DFT results

the gas-phase dissociative ionization e⁻ + Si2Me6 → SiMe2(SiMe3) + CH3⁺ + 2 e⁻ was studied in ωB97M-V//ωB97X-D3(BJ) (remark: not checked against measurements), where its thermochemical threshold energy at 0 K equals 13.55 eV.
Within r2SCAN + Boltzmann transport with a constant mean free path, HfWSi (hafnium tungsten silicide) [Pnma, no. 62] (at the r2SCAN equilibrium geometry, lattice constants ordered b < a < c) (remark: this method missed its lab check; a component's sign depends on the scattering that is assumed; the bands' parts of the mean Hall coefficient nearly cancel, so unequal scattering could change even its sign) is found to have an ordinary weak-field Hall coefficient at 295 K (negative if electron-like) (field along a) of -0.502 ×10⁻¹⁰ m³/C, an ordinary weak-field Hall coefficient at 295 K (negative if electron-like) (field along b) of -3.40 ×10⁻¹⁰ m³/C, an ordinary weak-field Hall coefficient at 295 K (negative if electron-like) (field along c) of -0.609 ×10⁻¹⁰ m³/C and an ordinary weak-field Hall coefficient at 295 K (negative if electron-like) (averaged over directions) of -1.50 ×10⁻¹⁰ m³/C.
Within rev-vdW-DF2//r2SCAN+rVV10, the reaction MoCp2H2 → C10H11Mo* + H* (by C-H scission; MoCp2H2 = bis(cyclopentadienyl)dihydridomolybdenum) on clean (0001) facet of Ru (1.01 nm² supercell) (remark: r2SCAN+rVV10 missed its lab check on barriers; crowded by its periodic images; the adsorbed molecule has a nearly broken bond) is found to have an activation barrier (from the adsorbed state) of 0.86 eV.
Within binary-encounter-Bethe (BEB) theory on Hartree-Fock orbitals with an ωB97M-V threshold, gaseous AlF3(CO) (name: carbonyltrifluoroaluminium) (remark: not checked against measurements; its ionization threshold is unsure) is found to have a total electron-impact ionization cross section at 200 eV of 6.58 Å², a total electron-impact ionization cross section at 500 eV of 4.35 Å² and a total electron-impact ionization cross section at 1000 eV of 2.77 Å².
A Ta-on-Al substitution (TaAl) in α-AlF3 [R-3c, no. 167] was studied in r2SCAN with HSE06 band edges (remark: an unsure finite-size correction; such peaks were too low in GaN), where its emission peak if radiative (electron capture at charge +2) equals 4.20 eV.
electron-impact dissociative attachment of GeCl2(OH2) gas forming GeCl(OH2) and Cl⁻ was studied in B2GP-PLYP-D3(BJ)//ωB97X-D3(BJ) (remark: not checked against measurements), where its thermochemical threshold energy at 0 K equals 0.64 eV.
The complex formed by a C-on-O substitution and a Mg-on-Hf substitution (CO–MgHf) in monoclinic HfO2 [P2_1/c, no. 14] (lowest-energy configuration for each charge state) was studied in DFT-HSE06 (remark: the supercell may bias an open shell's anisotropy; not checked against measurements), where its change in formation energy at a hydrostatic volume change of -1.5% (charge 0) equals 41 meV, its change in formation energy at a hydrostatic volume change of +1.5% (charge 0) equals -21 meV, its change in formation energy at -2% biaxial strain in the (001) plane (charge 0) equals 1 meV, its change in formation energy at +2% biaxial strain in the (001) plane (charge 0) equals -105 meV, its change in formation energy at -1% strain under uniaxial stress along [100] (charge 0) equals 67 meV and its change in formation energy at +1% strain under uniaxial stress along [100] (charge 0) equals -62 meV.
A vacancy of Si next to interstitial H in diamond cubic Si [Fd-3m] (charge -1, spin 1, about C3v symmetry, nucleus: Si with 3 Si at 2.34 to 2.37 Å, with the most spin, mean of 3 alike) was studied in PBEsol on HSE06 geometries (remark: the ground state is unsure), where its net spin on the atom (in its Voronoi cell) equals 0.291 electrons.
Within r2SCAN+rVV10, brookite TiO2 with 1 Al for Ti and 1 Ta for Ti in 8 formula units (lowest arrangement found, stress-free, space group P1) (remark: not checked against measurements; the brookite cell's phonons weren't tested) is found to have a shortest lattice constant of 5.127 Å, a middle lattice constant of 5.434 Å, a longest lattice constant of 9.165 Å, a volume per formula unit of 31.92 Å³ and a largest displacement from an ideal site of 0.14 Å.
the gas-phase dissociative electron attachment e⁻ + MoMeF5 → MoF5⁻ + CH3 was studied in CCSD(T)//ωB97X-D3(BJ) (remark: not checked against measurements; some of this molecule's thresholds have a large triples correction), where its thermochemical threshold energy at 0 K equals -2.28 eV.
An O atom (bonded to 2 In, 1 Ga and 1 Zn; 3.86 Å from the defect) at an O vacancy holding one H (charge -1; as H on metal; the missing O was bonded to 3 In and 1 Ga; nearest metals Ga at 1.6 Å, In at 2.2 Å, In at 2.4 Å, In at 2.5 Å and Ga at 3.4 Å) in amorphous indium gallium zinc oxide with an atomic ratio of In:Ga:Zn = 2:1:2 was studied in DFT-r2SCAN (remark: not checked against measurements; a learned potential made the glass; it may ionize in a larger cell; metals trap two of the electrons, and in HSE06 such forms are almost never as stable as charge +1; includes a lasting rearrangement of the glass; without the cell's charged background, about 0.2 eV higher per unit of positive charge; with the core hole its sign may differ), where its initial-state O 1s binding-energy shift (relative to its element's mean in the defect-free film) equals 0.40 eV and its initial-state O 1s binding-energy shift (relative to the same atom without the defect) equals -0.06 eV.
Within r2SCAN+rVV10, wurtzite Al0.75Sc0.25N carrying Zn on the cation sublattice at 4.17% site occupancy and O on the anion sublattice at 4.17% site occupancy (stress-free, Al34Sc12Zn2N46O2 SQS supercell, one configuration) is found to have a mean Bader charge of Al of 2.50 e, a mean Bader charge of Sc of 1.89 e, a mean Bader charge of Zn of 1.09 e, a mean Bader charge of N of -2.32 e and a mean Bader charge of O of -1.57 e.
cation-codoped polar orthorhombic ZrO2 containing Y (6.25% of cation sites) and Nb (6.25% of cation sites) ((001) film, εxx = εyy = 0%, single SQS cell (Zr28Y2Nb2O64)) was studied in DFT-PBEsol (remark: not checked against measurements), where its lattice constant a equals 5.262 Å, its lattice constant b equals 5.059 Å and its lattice constant c equals 5.079 Å.
Within LAK on r2SCAN geometries, an O atom (neighbours Zn at 1.88 Å (which has 3 O), Zn at 1.90 Å (4 O), In at 2.07 Å (5 O); H at 2.27 Å; 2.27 Å from the defect) at an O vacancy holding two H (charge +1; as two H on metals; the missing O was bonded to 1 In and 3 Zn; nearest metals Zn at 1.8 Å, Zn at 2.1 Å, In at 2.1 Å, Zn at 2.6 Å and Zn at 3.5 Å) in amorphous indium gallium zinc oxide with an atomic ratio of In:Ga:Zn = 1:1:2 (remark: a learned potential made the glass; this form is never the stable one in HSE06) is found to have a net s spin on the atom (in its PAW sphere) of 0.002 electrons and a net p spin on the atom (in its PAW sphere) of 0.092 electrons.
The etch step (*Ge)2(*GeH)GeF + HF(g) → (*Ge)(*GeH)GeF2 + *GeH (HF breaking the Ge-Ge back bond) on (100) germanium with a 2×1 dimer reconstruction and every dimer atom singly H-terminated (1.28 nm² surface cell) was studied in r2SCAN+rVV10, where its length of the new Ge-F bond in the product equals 1.75 Å and its length of the new Ge-H bond in the product equals 1.54 Å.
Within optB88-vdW//rev-vdW-DF2, CH3* dissociation to CH2* + H* on Si-terminated RhSi(011), a MnP-type structure indexed with b < a < c (remark: not checked against measurements) is found to have a reaction energy (each species adsorbed separately) of 0.81 eV.